Crystal  Symmetry  System  Functional  Remark  Result  measured
orthorhombic Ag3La2Pt4Zn  C222  ε_biax = -2% in the (100) plane  DFT-PBEsol  -  lowest optical phonon at the zone centre (negative if imaginary) 33.07 cm⁻¹  -
trigonal N3ScZr2  P-3m1  -  PET-OMat-S (machine-learned potential)  -  shear modulus (Hill average) 146.4 GPa; Young's modulus (Hill average) 359.8 GPa; elastic constant C11 410.0 GPa; elastic constant C12 121.4 GPa; elastic constant C13 132.6 GPa; elastic constant C33 396.3 GPa  -
trigonal CsSe2Y  P-3m1  -  DFT-PBEsol  without LO-TO splitting  top optical phonon 204 cm⁻¹  -
rhombohedral ordered Ba0.5Sr0.5F  R-3m  ε_biax = +3% in the (0001) plane  DFT-r2SCAN  -  lowest optical phonon at the zone centre (negative if imaginary) 73.49 cm⁻¹  -
TaPt  Pmma  -2% uniaxial strain along [001]  DFT-r2SCAN  -  calculated band gap 0.00 eV  unstrained TaPt (phase not stated): band gap 0 eV (a metal, no gap)
rhombohedral CdF6Si  R-3  +2% biaxial (10-10) strain at constant perpendicular cell length  SevenNet-0 (machine-learned potential)  without LO-TO splitting  top optical phonon 666 cm⁻¹  -
AlSb  P63/mmc  -2% biaxial strain in the (0001) plane  HSEsol  -  density of states within about 0.2 eV of the Fermi level 0.290 states/eV per atom; mean Fermi velocity 8.169 10⁵ m/s; mean in-plane stress, positive in tension -2.434 GPa  -
trigonal ordered Ba0.5Ca0.5ZnSn  P-3m1  -  DFT-r2SCAN  doubtful: it relaxed to a cell whose proportions differ from the given one's by over 8%  calculated band gap 0.00 eV  -
monoclinic ordered LiAgSe0.75S0.25  Cm  -  DFT-r2SCAN  doubtful  mean electronic relative permittivity 6.016; long-wavelength refractive index (mean over directions) 2.453  -
monoclinic N2Zn  C2/m  with the lattice vectors of HgN2  PBEsol+U  doubtful: the gap is so narrow that the bands may be crossed or inverted  calculated smallest direct gap 0.699 eV  -
H5NCl2  Imm2  -  PET-MAD-S 1.6+D3(BJ) (machine-learned potential)  -  energy of formation -0.65 eV per atom  -
YFe2GeSi  I4mm  +1.5% biaxial strain in the (001) plane  MACE-MPA-0 (machine-learned potential)  without LO-TO splitting  top optical phonon 329 cm⁻¹  -
monoclinic hafnium disulfide  C2/m  -  DFT-r2SCAN  -  volume 22.6 Å³ per atom  -
GaAlSSe2  Cc  -3% biaxial strain in the (001) plane  PBE0-1/3  -  volume 23.0 Å³ per atom  -
rhombohedral Cl2HTl  R-3m  -  DFT-r2SCAN  -  mean electron mass 0.62 electron masses  -
cubic MnPt  Pm-3m  with the lattice vectors of NiMn  DFT-HSE06  -  net moment 2.35 μB per atom  -